First-principles data

1. AlP in F-43m, 90° partial dislocation of Shockley type, Burgers vector 1/6⟨112⟩, line along ⟨110⟩, glide plane (111), core structure: glide set, with the double-period reconstruction, dipole array with cores 19 Å apart: r2SCAN (remark: not checked against measurements) smallest Al-P bond distance at the Al core 2.32 Å, longest Al–P bond length in the Al dislocation core 2.50 Å, d_min(Al-Al) at the Al core 2.57 Å, d_max(Al–Al) at the Al core 2.58 Å
2. the gas-phase dissociation Si(SiH3)F⁻ → Si(SiH3)⁻ + F: ωB97M-V//ωB97X-D3(BJ) (remark: not checked against measurements) E_diss at 0 K 5.60 eV
3. amorphous Si3N4 with surface densities of 4.3 NH2 and 4.3 NH per nm², tricarbonyl(trimethylenemethane)ruthenium adsorbed on a full inhibitor layer of HCOOH (bound by HCOOH + NH2* → CHO2* + NH3; 4.3 per nm²), less one molecule per cell,, cell footprint 1.16 nm²: optB88-vdW//r2SCAN+rVV10 (remark: not checked against measurements; one patch of a glass that a learned potential made; the slab has a lower form) molecular E_ads, negative for exothermic adsorption -0.79 eV
4. CH3CH2I* on Rh(111): rev-vdW-DF2 (remark: this method missed its lab check) ΔE_ads (negative for stable adsorption) -1.34 eV, formation energy referenced to gas-phase CH4, HI and H2 -0.11 eV
5. reaction Sc(N(CH3)2)2* + H* → Sc(N(CH3)2)* + HN(CH3)2* on Al/Sc-terminated Al3Sc(111): r2SCAN+rVV10//rev-vdW-DF2 (remark: this method puts whole depositions too far uphill) reaction energy relative to isolated adsorbed species, without coadsorbate interactions 0.72 eV
6. reaction C2H2* → 2 CH* on Al-terminated γ-TiAl(110): rev-vdW-DF2 (remark: not checked against measurements) reaction energy relative to isolated adsorbed species, without coadsorbate interactions -0.46 eV
7. non-crystalline SiOCN with 11 atom % H (represented by Si40O40N18C10H14), one CH4 molecule, static structure, most stable location in one simulation box, center-to-nearest-atom distance in undisturbed glass: 2.76 Å, shortest H···H contact: 2.24 Å: r2SCAN+rVV10 (remark: the glass is a bond-switching model) QTAIM charge of the molecule 0.00 e, max. bond length (molecule) 1.094 Å, max. glass-atom displacement 0.27 Å, strain energy stored in the glass 0.00 eV
8. GaAs, hydrogen-carbon pair (H_i–C_As), q = 0: r2SCAN (remark: such values missed their lab check, which had only other elements; one k-point can split like atoms by about 0.3 eV) initial-state Ga 2p core-level binding-energy shift relative to the perfect crystal, averaged over 3 atoms 2.2 Å from the defect center -0.21 eV, initial-state Ga 2p core-level binding energy shift relative to the pristine crystal for an atom 2.7 Å from the defect center 0.68 eV